First-principles data

[r²SCAN+rVV10] isolated slab with 8 metal-atom layers built from bulk Fm-3m ZrO₂ in the (110) orientation, 3 H₂O adsorbed on each surface per 36 Å² cell (remark: not checked against measurements; the film left that phase as it relaxed, and what it became depends on the search; some molecules are loosely bound and turn easily; sensitive to the arrangement of H): percent change in the distance between cation planes 7 and 8 with respect to the bulk (counting from the side with the higher vacuum level) = -7.2 %